CuGe<sub>7</sub>V<sub>8</sub>O<sub>32</sub> in Cm / DFT-HSE06 (remark: the magnetic order is undecided) / largest atomic moment: 0.81 μB / magnetisation: 0.03 T / lead of parallel spins over the best other order: -6 meV per magnetic atom
AuSc18Ga5O36 in P-3 / DFT-HSE06 / largest atomic moment: 0.91 μB / magnetisation: 0.03 T
tantalum cobalt germanide Ta<sub>2</sub>Co<sub>3</sub>Ge in P6<sub>3</sub>/mmc / DFT-r2SCAN / largest atomic moment: 1.05 μB / magnetisation: 0.00 T / size of the spin polarisation at Fermi level: 0.00 % / lead of parallel spins over the best other order: -7 meV per magnetic atom
manganese gallium selenide Mn<sub>4</sub>GaSe<sub>8</sub> in F-43m / r2SCAN+rVV10 / largest atomic moment: 3.76 μB / magnetisation: 0.62 T / size of the spin polarisation at Fermi level: 93 % / lead of parallel spins over the best other order: 31 meV per magnetic atom
copper magnesium oxide CuMg<sub>4</sub>O<sub>5</sub> in I4/mmm / DFT-r2SCAN (remark: the magnetic order is undecided) / largest atomic moment: 0.65 μB / magnetisation: 0.13 T / size of the spin polarisation at Fermi level: 100 % / lead of parallel spins over the best other order: 0.0 meV per magnetic atom
BaNb3Te3 in P21/m / r2SCAN+rVV10 (remark: the magnetic order is undecided) / largest atomic moment: 0.27 μB / magnetisation: 0.00 T / size of the spin polarisation at Fermi level: 0.00 % / lead of parallel spins over the best other order: -3 meV per magnetic atom
rubidium iridium oxide Rb<sub>2</sub>Ir<sub>3</sub>O<sub>8</sub> in R-3m / DFT-r2SCAN (remark: the magnetic order is undecided) / largest atomic moment: 0.39 μB / magnetisation: 0.00 T / size of the spin polarisation at Fermi level: 0.00 % / lead of parallel spins over the best other order: -1 meV per magnetic atom
calcium yttrium osmium oxide Ca<sub>5</sub>Y<sub>4</sub>Os<sub>3</sub>O<sub>18</sub> in Pc / DFT-r2SCAN / largest atomic moment: 1.36 μB / magnetisation: 0.00 T / lead of parallel spins over the best other order: -15.1 meV per magnetic atom
Al<sub>2</sub>PdO<sub>4</sub>H in P6<sub>3</sub>/mmc / DFT-r2SCAN (remark: the magnetic order is undecided) / largest atomic moment: 0.09 μB / magnetisation: 0.00 T / size of the spin polarisation at Fermi level: 0.00 % / lead of parallel spins over the best other order: 0.0 meV per magnetic atom
strontium niobium oxide Sr<sub>2</sub>NbO<sub>4</sub> in Cmce / DFT-r2SCAN / largest atomic moment: 0.31 μB / magnetisation: 0.00 T / size of the spin polarisation at Fermi level: 0.00 % / lead of parallel spins over the best other order: -7 meV per magnetic atom
Co2NiPt3 in C2/m / DFT-r2SCAN / largest atomic moment: 2.20 μB / magnetisation: 0.85 T / size of the spin polarisation at Fermi level: 45 % / lead of parallel spins over the best other order: 39 meV per magnetic atom
BaRuO4 in I41/a / DFT-r2SCAN / largest atomic moment: 0.80 μB / magnetisation: 0.00 T / lead of parallel spins over the best other order: -6 meV per magnetic atom
Fe<sub>2</sub>NiSi<sub>2</sub>O<sub>8</sub> in P2<sub>1</sub>/c / r2SCAN+U / largest atomic moment: 3.99 μB / magnetisation: 0.00 T / lead of parallel spins over the best other order: -69 meV per magnetic atom
barium zirconium antimonide BaZrSb in P4/nmm / DFT-r2SCAN (remark: the magnetic order is undecided) / largest atomic moment: 0.19 μB / magnetisation: 0.00 T / size of the spin polarisation at Fermi level: 0.00 % / lead of parallel spins over the best other order: -2.4 meV per magnetic atom
Co9Ti3Si16B2O50 in P-1 / r2SCAN+U+rVV10 (remark: the magnetic order is undecided) / largest atomic moment: 2.61 μB / magnetisation: 0.34 T / lead of parallel spins over the best other order: 0.0 meV per magnetic atom
V<sub>3</sub>Sc<sub>4</sub>SiO<sub>16</sub> in C222 / r2SCAN+U (remark: the magnetic order is undecided) / largest atomic moment: 0.16 μB / magnetisation: 0.04 T / size of the spin polarisation at Fermi level: 84 % / lead of parallel spins over the best other order: 1 meV per magnetic atom
Hg<sub>2</sub>Rh<sub>4</sub>Fe<sub>2</sub>MgH in I4/mmm / DFT-r2SCAN / largest atomic moment: 3.44 μB / magnetisation: 0.00 T / size of the spin polarisation at Fermi level: 0.00 % / lead of parallel spins over the best other order: -35 meV per magnetic atom
sodium cobalt phosphide NaCoP in P4/nmm / DFT-r2SCAN (remark: the magnetic order is undecided) / largest atomic moment: 0.58 μB / magnetisation: 0.14 T / size of the spin polarisation at Fermi level: 50 % / lead of parallel spins over the best other order: 1 meV per magnetic atom
Mn<sub>8</sub>Si<sub>3</sub>Sb<sub>3</sub> in Fmm2 / DFT-r2SCAN / largest atomic moment: 3.48 μB / magnetisation: 0.00 T / size of the spin polarisation at Fermi level: 0.00 % / lead of parallel spins over the best other order: -9 meV per magnetic atom
Pr-Mg-Ni compound PrMgNi<sub>4</sub> in F-43m / DFT-r2SCAN (remark: 4f moments left out; the magnetic order is undecided) / largest atomic moment: 0.23 μB / magnetisation: 0.09 T / size of the spin polarisation at Fermi level: 51 % / lead of parallel spins over the best other order: 3 meV per magnetic atom
W-Mn-Zn compound WMn<sub>2</sub>Zn in Fm-3m / DFT-PBEsol / largest atomic moment: 1.11 μB / magnetisation: 0.45 T / size of the spin polarisation at Fermi level: 87 % / lead of parallel spins over the best other order: 44 meV per magnetic atom
Co3Ir8Ge4 in P4/mmm / DFT-r2SCAN (remark: the magnetic order is undecided) / largest atomic moment: 1.97 μB / magnetisation: 0.42 T / size of the spin polarisation at Fermi level: 61 % / lead of parallel spins over the best other order: 0.0 meV per magnetic atom
titanium chromium carbide Ti<sub>3</sub>CrC<sub>4</sub> in Cmmm / DFT-r2SCAN (remark: the magnetic order is undecided) / largest atomic moment: 1.72 μB / magnetisation: 0.26 T / size of the spin polarisation at Fermi level: 44 % / lead of parallel spins over the best other order: 5 meV per magnetic atom
Hf<sub>7</sub>Ge<sub>16</sub>OsO<sub>48</sub> in P2 / DFT-r2SCAN (remark: the magnetic order is undecided) / largest atomic moment: 0.98 μB / magnetisation: 0.02 T